{"compound": "TiAl2Br8", "space_group": "C2/c", "method": "rVV10", "calculated widest gap in the density of states around E_F [eV]": 2.370, "calculated HOMO-LUMO energy gap ΔE_HL [eV]": 0.387}
{"compound": "RbKPdBr4", "space_group": "Pmmm", "system": "Ba_Rb, site fraction 1/8", "method": "HSE06", "calculated widest gap in the density of states around E_F [eV]": 2.584, "calculated HOMO-LUMO energy gap ΔE_HL [eV]": 0.000}
{"compound": "stannite Cu2HgGeS4", "system": "Re_Cu, site fraction 1/8", "method": "HISS", "remark": "doubtful: the moment doesn't fit the electron count, so bands are partly filled on this k-mesh", "calculated widest gap in the density of states around E_F [eV]": 0.526, "calculated HOMO-LUMO energy gap ΔE_HL [eV]": 0.000, "net spin magnetic moment per cell [μB]": 1.498, "maximum spin magnetic moment on a single atom [μB]": 0.600, "experiment": "undoped Cu2HgGeS4 (high-temperature orthorhombic, Pmn21): band gap = 1.6 eV"}
{"compound": "ordered BiSbSe0.5Te2.5", "space_group": "C2/m", "system": "neutral V_Sb, supercell of 40 atoms", "method": "HSE06+D3(BJ)", "calculated widest gap in the density of states around E_F [eV]": 0.457, "calculated HOMO-LUMO energy gap ΔE_HL [eV]": 0.000}
{"compound": "wurtzite CdSe", "space_group": "P63mc", "system": "Ti substituting for Cd, 5.56% Ti", "method": "AM05", "remark": "doubtful: the moment doesn't fit the electron count, so bands are partly filled on this k-mesh", "calculated widest gap in the density of states around E_F [eV]": 0.767, "calculated HOMO-LUMO energy gap ΔE_HL [eV]": 0.000, "experiment": "undoped CdSe (hexagonal, P63mc): band gap = 1.8 eV"}
{"compound": "moissanite-6H (SiC)", "system": "Cr_Si (site 3 of 3), site fraction 1/24", "method": "r2SCAN+rVV10", "calculated widest gap in the density of states around E_F [eV]": 1.393, "calculated HOMO-LUMO energy gap ΔE_HL [eV]": 1.393, "experiment": "undoped SiC (6H, P63mc): band gap = 2.9 eV (300 K, indirect)"}
{"compound": "ilmenite CdSnO3", "space_group": "R-3", "system": "Ag substituting for Sn, 25% Ag", "method": "MVS", "remark": "doubtful", "calculated widest gap in the density of states around E_F [eV]": 0.748, "experiment": "undoped CdSnO3 (ilmenite, R-3): band gap = 3.07 eV"}
{"compound": "Zn7Se2Te5", "space_group": "Cm", "system": "Bi substituting for Te (site 1 of 5), 1 in 15", "method": "HSE06", "calculated widest gap in the density of states around E_F [eV]": 0.937, "calculated HOMO-LUMO energy gap ΔE_HL [eV]": 0.000}